First-principles data

formula; space group; system; functional; result
dhcp Al; P63/mmc; Ge substituting for Al (site 1 of 2), under +2% of biaxial strain in the (0001) plane, 1 in 36; PBE; density of states within about 0.4 eV of the Fermi level 0.413 states/eV per atom
Mo3NbS8; Pmm2, orthorhombic; -; PBE+D3(BJ); "lattice constant a 3.191 Å; lattice constant b 11.91 Å; lattice constant c 5.529 Å"
KNaTe; Pnma, orthorhombic; (001) surface plane, 18.8 Å slab; PBE0@PBE; ionization potential 4.50 eV
SrZrO3; Pnma; (001) surface, 11.5 Å film; PBEsol; "mean distance to the nearest neighbour 2.112 Å; distance between the film's outermost nuclei 10.43 Å; shortest distance between two atoms 1.925 Å"